Calculated properties

SrFe2Se4 [I4/m] ((001) biaxial strain, ε = +0.8%) was studied in HSE06, where its density of states within about 0.2 eV of the Fermi level equals 0.239 states/eV per atom, its spin polarisation near the Fermi level equals 100 % and its largest spin moment on one atom equals 2.870 μB. Nb [R-3m] was studied in r2SCAN-L, where its density of states within about 0.2 eV of the Fermi level equals 1.390 states/eV per atom and its mean Fermi velocity equals 4.146 10⁵ m/s. VNbFe4 [F-43m] (constrained to the VReFe4 lattice) was studied in LDA (VWN) (remark: doubtful), where its density of states within about 0.2 eV of the Fermi level equals 1.500 states/eV per atom, its spin polarisation near the Fermi level equals -1.35 % and its largest spin moment on one atom equals 0.919 μB. Within r2SCAN, C54-TiSi2 (under +2.25% shear between [100] and [001]) is found to have a density of states within about 0.2 eV of the Fermi level of 0.345 states/eV per atom, an energy relative to the unstrained cell of 2.749 meV/atom and a shear stress of 2.716 GPa. Within r2SCAN, Fe2YO [Imma] is found to have a density of states within about 0.2 eV of the Fermi level of 0.626 states/eV per atom, a spin polarisation near the Fermi level of 23.54 % and a largest spin moment on one atom of 2.178 μB. Fe2Si [P-3m1] was studied in HSE12, where its density of states within about 0.2 eV of the Fermi level equals 0.292 states/eV per atom, its spin polarisation near the Fermi level equals -27.89 % and its largest spin moment on one atom equals 3.056 μB. WCo2Zn [P4/mmm] was studied in r2SCAN-L, where its density of states within about 0.2 eV of the Fermi level equals 0.703 states/eV per atom and its mean Fermi velocity equals 4.108 10⁵ m/s. Within sX-LDA, Au2Al3 [P-3m1] is found to have a density of states within about 0.2 eV of the Fermi level of 0.268 states/eV per atom. Within r2SCAN+SOC, Ba4Zn2Al [R-3m] is found to have a density of states within about 0.2 eV of the Fermi level of 0.859 states/eV per atom. Within LDA, ZrIr8 [I4/mmm] is found to have a density of states within about 0.2 eV of the Fermi level of 1.119 states/eV per atom. Within v2-sregTM, Sr2MgRhO6 [R-3] (remark: doubtful: a missing or small moment may come from starting with too little spin, or none) is found to have a density of states within about 0.2 eV of the Fermi level of 0.748 states/eV per atom. InSc2CSn [P4/mmm] was studied in PBEsol, where its density of states within about 0.2 eV of the Fermi level equals 0.409 states/eV per atom.